orthorhombic CdPb$_2$Se$_4$Zn [Pmmm, no. 47] / DFT-LDA (remark: doubtful: it includes the strain energy of another functional's geometry) / energy of formation -0.35 eV per atom
rhombohedral Al$_2$Ta$_2$W$_3$ [R$\bar{3}$m, no. 166] / DFT-LDA / energy of formation 0.01 eV per atom
monoclinic In$_3$S$_4$ [C2/m, no. 12] / MS0 / energy of formation -0.51 eV per atom
rhombohedral perovskite CuLaO$_3$ / MACE-MPA-0 (machine-learned potential) / energy of formation -2.17 eV per atom
tetragonal C$_3$Ge$_5$ [P$\bar{4}$m2, no. 115] / optB88-vdW (remark: doubtful: it includes the strain energy of another functional's geometry) / energy of formation 1.07 eV per atom
orthorhombic AlFe$_5$Ni$_6$ [Immm, no. 71] / MACE-MPA-0 (machine-learned potential) / energy of formation -0.14 eV per atom
Rb4CsH5 [R-3m] / SevenNet-0 (machine-learned potential) / energy of formation -0.19 eV per atom
tetragonal Ge$_4$IrRh [P4/mmm, no. 123] / RPA@r2SCAN / energy of formation -0.18 eV per atom
orthorhombic CGe$_3$Si$_6$ [Imm2, no. 44] / DFT (PBEsol) / energy of formation 0.21 eV per atom
CrVMoN3 [P3m1] / WC (remark: doubtful: it includes the strain energy of another functional's geometry) / energy of formation -0.70 eV per atom
tetragonal Ag$_4$Nb$_3$ [I4/mmm, no. 139] / DFT (PBEsol) / energy of formation 0.28 eV per atom
monoclinic Pb$_2$S$_3$ [P2$_1$/c, no. 14] / SOGGA (remark: doubtful: it includes the strain energy of another functional's geometry) / energy of formation -0.16 eV per atom
IrCu7 [P-6m2] / DFT (PBEsol) / energy of formation 0.30 eV per atom
hexagonal TaZn$_3$ [P$\bar{6}$m2, no. 187] / hybrid DFT (HSE06) / energy of formation 0.04 eV per atom
trigonal IInO$_6$Pb [P312, no. 149] / DFT-LDA / energy of formation -1.11 eV per atom
tetragonal Ta$_2$VW$_3$ [P4/mmm, no. 123] / rev-vdW-DF2 (remark: doubtful: it includes the strain energy of another functional's geometry) / energy of formation -0.06 eV per atom
Mn6Si [R-3m] / hybrid DFT (HSE06) (remark: doubtful: the run may have ended in a false, metastable or unconverged electronic or spin state) / energy of formation 0.17 eV per atom
tetragonal C$_7$GeSn$_8$ [P$\bar{4}$, no. 81] / PET-OMat-S (machine-learned potential) / energy of formation 0.78 eV per atom
orthorhombic CdCu$_2$GeS$_2$Te$_2$ [Ama2, no. 40] / DFT (r2SCAN) / energy of formation -0.30 eV per atom
orthorhombic Co$_4$FePt$_6$Rh [Pmm2, no. 25] / DFT-LDA (remark: doubtful: it includes the strain energy of another functional's geometry) / energy of formation -0.05 eV per atom
hexagonal NiO$_3$Sr [P6$_3$mc, no. 186] / DFT (r2SCAN) / energy of formation -1.96 eV per atom
orthorhombic Ba$_3$Ge$_2$Sn$_2$ [Immm, no. 71] / DFT (PBEsol) / energy of formation -0.60 eV per atom
trigonal AgAl$_2$LaPt$_2$ [P$\bar{3}$m1, no. 164] / hybrid DFT (HSE06) / energy of formation -1.00 eV per atom
tetragonal CoFeSiTi [P4$_2$22, no. 93] / DFT (PBEsol) / energy of formation -0.58 eV per atom